PBE0, Reuss's bound, as under hydrostatic pressure gives 2H-GaS a bulk modulus K of 2 GPa. Measurements on it find a bulk modulus of 37 GPa.